Calculated properties

Q: What does r²SCAN+rVV10 give for C19H12F5NO2S (space group P-1)?
A: The ⟨V_Bader⟩(C) is 9.9 Å³, the ⟨V_Bader⟩(H) is 6.2 Å³, the ⟨V_Bader⟩(O) is 18.0 Å³, the ⟨V_Bader⟩(N) is 13.8 Å³, the ⟨V_Bader⟩(S) is 5.7 Å³ and the ⟨V_Bader⟩(F) is 15.5 Å³.

Task: estimate the DFT-r2SCAN result for La₄AuGa₁₂ (space group Im3̄m).
Answer: ⟨V_Bader⟩(La) 22.0 Å³, ⟨V_Bader⟩(Au) 26.7 Å³ and ⟨V_Bader⟩(Ga) 20.1 Å³

Task: estimate the DFT-r2SCAN result for ScHfAu6 (space group Pmm2).
Answer: ⟨V_Bader⟩(Sc) 10.2 Å³, ⟨V_Bader⟩(Hf) 12.7 Å³ and ⟨V_Bader⟩(Au) 20.1 Å³

Q: What does DFT-r2SCAN give for Y2Ni3CuGa4 (space group P-4m2)?
A: The ⟨V_Bader⟩(Y) is 15.4 Å³, the ⟨V_Bader⟩(Ni) is 16.5 Å³, the ⟨V_Bader⟩(Cu) is 15.4 Å³ and the ⟨V_Bader⟩(Ga) is 16.6 Å³.

Q: What does DFT-r2SCAN give for Ca4In3Al (space group P4/mmm)?
A: The ⟨V_Bader⟩(Ca) is 15.5 Å³, the ⟨V_Bader⟩(In) is 40.6 Å³ and the ⟨V_Bader⟩(Al) is 37.6 Å³.

Task: estimate the DFT-r2SCAN result for Tl₂RhF₈ (space group C2/m).
Answer: ⟨V_Bader⟩(Tl) 16.4 Å³, ⟨V_Bader⟩(Rh) 11.8 Å³ and ⟨V_Bader⟩(F) 13.4 Å³

Q: What does r²SCAN+rVV10 give for In₂ZrS₃ (space group P2₁/m)?
A: The ⟨V_Bader⟩(In) is 26.9 Å³, the ⟨V_Bader⟩(Zr) is 12.5 Å³ and the ⟨V_Bader⟩(S) is 26.9 Å³.

Q: What does DFT-r2SCAN give for Ba₂Au₃GaSn₄ (space group P4̄m2)?
A: The ⟨V_Bader⟩(Ba) is 27.3 Å³, the ⟨V_Bader⟩(Au) is 28.5 Å³, the ⟨V_Bader⟩(Ga) is 21.8 Å³ and the ⟨V_Bader⟩(Sn) is 25.5 Å³.

Q: What does DFT-r2SCAN give for NbCoAs₂ (space group Pnma)?
A: The ⟨V_Bader⟩(Nb) is 13.8 Å³, the ⟨V_Bader⟩(Co) is 11.4 Å³ and the ⟨V_Bader⟩(As) is 18.0 Å³.

Q: What does DFT-r2SCAN give for La2Cu4Zn3Al (space group P-4m2)?
A: The ⟨V_Bader⟩(La) is 22.4 Å³, the ⟨V_Bader⟩(Cu) is 18.6 Å³, the ⟨V_Bader⟩(Zn) is 16.8 Å³ and the ⟨V_Bader⟩(Al) is 13.2 Å³.

Task: estimate the r²SCAN+rVV10 result for AgBi (space group P6₃/mmc).
Answer: ⟨V_Bader⟩(Ag) 20.4 Å³ and ⟨V_Bader⟩(Bi) 29.9 Å³

Task: estimate the DFT-r2SCAN result for Ca₅Pd₂Ge (space group I4/mcm).
Answer: ⟨V_Bader⟩(Ca) 16.8 Å³, ⟨V_Bader⟩(Pd) 37.2 Å³ and ⟨V_Bader⟩(Ge) 52.9 Å³

Task: estimate the DFT-r2SCAN result for Li₃CmAs₂ (space group P3̄m1).
Answer: ⟨V_Bader⟩(Li) 3.6 Å³, average Bader volume of Cm 21.5 Å³ and ⟨V_Bader⟩(As) 38.0 Å³

Q: What does r²SCAN+U give for Mn₂SnV₃(PO₄)₆ (space group P1)?
A: The ⟨V_Bader⟩(Mn) is 11.7 Å³, the ⟨V_Bader⟩(Sn) is 9.6 Å³, the ⟨V_Bader⟩(V) is 7.5 Å³, the ⟨V_Bader⟩(P) is 2.8 Å³ and the ⟨V_Bader⟩(O) is 15.4 Å³.

Q: What does DFT-r2SCAN give for Ti2CrFeIr2Al2 (space group P-4m2)?
A: The ⟨V_Bader⟩(Ti) is 9.1 Å³, the ⟨V_Bader⟩(Cr) is 12.9 Å³, the ⟨V_Bader⟩(Fe) is 14.1 Å³, the ⟨V_Bader⟩(Ir) is 26.8 Å³ and the ⟨V_Bader⟩(Al) is 6.1 Å³.

Task: estimate the DFT-r2SCAN result for HfNi₄Ga (space group F4̄3m).
Answer: ⟨V_Bader⟩(Hf) 12.8 Å³, ⟨V_Bader⟩(Ni) 12.2 Å³ and ⟨V_Bader⟩(Ga) 13.9 Å³